Computed values

At the r2SCAN on HSE06 geometries level, a nitrogen substitutional on oxygen complexed with a copper substitutional on zinc in zinc oxide (charge +3, spin 1/2, about Cs symmetry, nucleus: O with 4 Zn at 1.90 to 2.02 Å, 3.02 Å from the atom with the most spin, mean of 2 alike) (remark: may be spin-contaminated; in a test radical the isotropic part was over 25% off the all-electron value) shows an isotropic ¹⁷O hyperfine coupling a of -1.02 MHz and an axial ¹⁷O hyperfine coupling b (A∥ = a + 2b) of -1.17 MHz.

According to PBE0-D3(BJ)/SMD//B3LYP-D4, the aqueous cleavage of the Si-Si bond of Si(OH)F-Si on an edge of a ten-atom cage cut from silicon and capped with H, as on a (100) face (a cluster model of silicon) by acid hydrolysis with H3O⁺ (3 added explicit waters, c(etchant) = 1 mol/L, along the associative path) (remark: this method missed its lab check; in ωB97M-V/SMD it lies below a neighboring minimum, so is no barrier from that side; probably too high, as the hydronium must stay beside the bond) has a Gibbs energy of the second transition state relative to the separated reactants (H transfer, 25 °C) of 89.0 kJ/mol and a Gibbs energy of the fourth transition state relative to the separated reactants (2 H transfers, 25 °C) of 102.4 kJ/mol.